{"formula": "Ga₂O₃ in the amorphous state", "case": "Ga atom (bonded to 4 O; 3.15 Å from the defect) at an O vacancy (charge +2; the missing O was bonded to 2 Ga; nearest metals Ga at 2.5 Å, Ga at 2.9 Å, Ga at 3.2 Å, Ga at 3.4 Å and Ga at 3.6 Å)", "xc": "LAK on r²SCAN geometries", "remark": "such values missed their lab check; a learned potential made the glass; includes a lasting rearrangement of the glass", "C_Q(⁷¹Ga) [MHz]": 24.9}
{"formula": "amorphous Ga-Zn-O with Ga:Zn = 2:1", "case": "Ga atom (bonded to 4 O; 3.61 Å from the defect) at interstitial H (charge +1; as a hydroxyl; nearest metals Ga at 2.3 Å, Zn at 2.6 Å, Zn at 2.6 Å, Ga at 3.0 Å and Zn at 3.3 Å)", "xc": "HSE06 on r²SCAN geometries", "remark": "such values missed their lab check; a learned potential made the glass", "C_Q(⁷¹Ga) [MHz]": -19.8}
{"formula": "amorphous In-Ga-O with In:Ga = 1:1", "case": "Ga atom (bonded to 5 O; 3.86 Å from the defect) at interstitial H (charge -1; as H on metal; nearest metals In at 1.8 Å, In at 2.1 Å, Ga at 2.7 Å, In at 3.2 Å and Ga at 3.4 Å)", "xc": "HSE06 on r²SCAN geometries", "remark": "such values missed their lab check; a learned potential made the glass; usually not the lowest form at this charge; includes a lasting rearrangement of the glass", "C_Q(⁷¹Ga) [MHz]": 19.5}
{"formula": "InGaZnO₄ in the amorphous state", "case": "Ga atom (bonded to 4 O and 1 H; to 4 O without the defect; 1.83 Å from the defect) at an O vacancy holding one H (charge -1; as H on metal; the missing O was bonded to 2 Ga and 1 Zn; nearest metals Ga at 1.4 Å, Zn at 1.9 Å, Ga at 2.3 Å, Ga at 3.0 Å and Zn at 3.4 Å)", "xc": "LAK on r²SCAN geometries", "remark": "such values missed their lab check; a learned potential made the glass; it may ionize in a larger cell; metals trap two of the electrons, and in HSE06 such forms are almost never as stable as charge +1; the sign means little, as η is near 1", "C_Q(⁷¹Ga) [MHz]": 12.2}
{"formula": "amorphous In-Ga oxide (In:Ga = 1:2)", "case": "Ga atom (bonded to 4 O; 3.38 Å from the defect) at an O vacancy (charge +2; the missing O was bonded to 1 In and 2 Ga; nearest metals Ga at 2.1 Å, Ga at 2.4 Å, Ga at 2.8 Å, In at 3.2 Å and Ga at 3.4 Å)", "xc": "HSE06 on r²SCAN geometries", "remark": "such values missed their lab check; a learned potential made the glass; includes a lasting rearrangement of the glass", "C_Q(⁷¹Ga) [MHz]": 19.6}
{"formula": "amorphous In-Ga-Zn oxide (In:Ga:Zn = 5:1:6)", "case": "Ga atom (bonded to 4 O; 3.83 Å from the defect) at an O vacancy holding one H (charge +1; as H on metal; the missing O was bonded to 2 In and 2 Zn; nearest metals Zn at 2.0 Å, In at 2.1 Å, In at 2.1 Å, Ga at 3.7 Å and Ga at 3.7 Å)", "xc": "r²SCAN", "remark": "such values missed their lab check; a learned potential made the glass; includes a lasting rearrangement of the glass", "C_Q(⁷¹Ga) [MHz]": 12.1, "quadrupole asymmetry parameter η": 0.71}
{"formula": "amorphous 1:4:1 indium-gallium-zinc oxide", "case": "Ga atom (bonded to 4 O; 3.75 Å from the defect) at interstitial H (charge +1; as a hydroxyl; nearest metals Ga at 2.4 Å, Zn at 2.5 Å, In at 2.6 Å, In at 2.8 Å and Zn at 3.4 Å)", "xc": "HSE06 on r²SCAN geometries", "remark": "such values missed their lab check; a learned potential made the glass; the sign means little, as η is near 1", "C_Q(⁷¹Ga) [MHz]": -17.6}
{"formula": "amorphous 3:2:1 indium-gallium-zinc oxide", "case": "Ga atom (bonded to 5 O at 1.87 to 2.01 Å), defect-free, quenched sample 8", "xc": "HSE06 on r²SCAN geometries", "remark": "such values missed their lab check; a learned potential made the glass", "C_Q(⁷¹Ga) [MHz]": -7.9}
{"formula": "amorphous Ga-Zn-O with Ga:Zn = 1:2", "case": "Ga atom (bonded to 4 O at 1.83 to 1.87 Å) (the 3rd highest in coupling of 3 such), defect-free, quenched sample 5", "xc": "HSE06 on r²SCAN geometries", "remark": "such values missed their lab check; a learned potential made the glass; the sign means little, as η is near 1", "C_Q(⁷¹Ga) [MHz]": -9.0}
{"formula": "amorphous Ga-Zn-O with Ga:Zn = 5:1", "case": "Ga atom (bonded to 4 O; 2.67 Å from the defect) at an O vacancy holding two H (charge 0; as two H on metals; the missing O was bonded to 2 Ga and 1 Zn; nearest metals Ga at 1.7 Å, Ga at 1.9 Å, Zn at 2.0 Å, Ga at 3.0 Å and Ga at 3.2 Å)", "xc": "HSE06 on r²SCAN geometries", "remark": "such values missed their lab check; a learned potential made the glass", "C_Q(⁷¹Ga) [MHz]": 18.0}
{"formula": "amorphous 2:3:1 indium-gallium-zinc oxide", "case": "Ga atom (bonded to 4 O; 3.28 Å from the defect) at interstitial H (charge +1; as a hydroxyl; nearest metals Ga at 2.5 Å, In at 2.6 Å, Zn at 2.7 Å, In at 2.8 Å and Ga at 2.8 Å)", "xc": "HSE06 on r²SCAN geometries", "remark": "such values missed their lab check; a learned potential made the glass", "C_Q(⁷¹Ga) [MHz]": -16.2}
{"formula": "amorphous In-Ga-O with In:Ga = 1:5", "case": "Ga atom (neighbours O at 1.90, 1.91, 1.93 and 1.94 Å; H at 1.71 Å; nearest metal Ga at 2.84 Å; 1.71 Å from the defect) at an O vacancy with one H 2.9 Å away (charge -1; as H on metal; the missing O was bonded to 4 Ga; the metals nearest to the vacant site are Ga at 1.4 Å, Ga at 1.5 Å, Ga at 2.4 Å, Ga at 3.5 Å and Ga at 3.8 Å)", "xc": "HSE06 on r²SCAN geometries", "remark": "such values missed their lab check; a learned potential made the glass; metals trap two of the electrons, and in HSE06 such forms are almost never as stable as charge +1; the sign means little, as η is near 1", "C_Q(⁷¹Ga) [MHz]": -17.6, "quadrupole asymmetry parameter η": 0.87}
{"formula": "amorphous In-Ga-O with In:Ga = 3:1", "case": "Ga atom (bonded to 4 O at 1.83 to 1.87 Å), defect-free, quenched sample 5", "xc": "HSE06 on r²SCAN geometries", "remark": "such values missed their lab check; a learned potential made the glass", "C_Q(⁷¹Ga) [MHz]": 12.7}
{"formula": "amorphous In-Ga-Zn oxide (In:Ga:Zn = 4:2:3)", "case": "Ga atom (with a share of the trapped electrons; neighbours O at 1.84, 1.91 and 2.11 Å; nearest metal Zn at 2.46 Å; 1.49 Å from the defect) at an O vacancy with one H 2.2 Å away (charge -1; as H on metal; the missing O was bonded to 1 In, 1 Ga and 2 Zn; the metals nearest to the vacant site are Zn at 1.4 Å, Ga at 1.5 Å, Zn at 2.0 Å, In at 2.4 Å and Zn at 3.4 Å)", "xc": "r²SCAN", "remark": "such values missed their lab check; a learned potential made the glass; it may ionize in a larger cell; metals trap two of the electrons, and in HSE06 such forms are almost never as stable as charge +1", "C_Q(⁷¹Ga) [MHz]": 33.1, "quadrupole asymmetry parameter η": 0.85}
{"formula": "amorphous 1:3:6 indium-gallium-zinc oxide", "case": "Ga atom (neighbours O at 1.83, 1.84 and 1.90 Å; H at 1.61 Å; nearest metal Zn at 2.99 Å; 1.61 Å from the defect) at an O vacancy holding one H (charge +1; as H on metal; the missing O was bonded to 2 Ga and 2 Zn; nearest metals Zn at 1.8 Å, Ga at 1.9 Å, Ga at 2.4 Å, Zn at 2.4 Å and Ga at 3.5 Å)", "xc": "r²SCAN", "remark": "such values missed their lab check; a learned potential made the glass", "C_Q(⁷¹Ga) [MHz]": 14.7, "quadrupole asymmetry parameter η": 0.00}
{"formula": "amorphous 1:2:1 indium-gallium-zinc oxide", "case": "Ga atom (bonded to 5 O; 3.89 Å from the defect) at interstitial H (charge +1; as a hydroxyl; nearest metals Ga at 2.5 Å, In at 2.7 Å, In at 3.0 Å, Zn at 3.0 Å and Ga at 3.1 Å)", "xc": "r²SCAN", "remark": "such values missed their lab check; a learned potential made the glass", "C_Q(⁷¹Ga) [MHz]": 14.3, "quadrupole asymmetry parameter η": 0.17}